compound, symmetry, method, formation energy per atom [eV atom⁻¹], measured
SiC, Imm2, PBE, 0.43, "SiC (3C, F-43m): formation enthalpy = -66.9 kJ/mol (300 K)"